{"formula": "the reaction Ru(hfac)* → Ru* + hfac* on Ru(0001)", "case": "hfac: hexafluoroacetylacetonate", "xc": "optB88-vdW//rev-vdW-DF2", "remark": "the same calculation in rev-vdW-DF2 missed its lab check; an earlier saddle may be higher", "intrinsic activation energy of the surface step, from the adsorbed reactant [eV]": 0.23}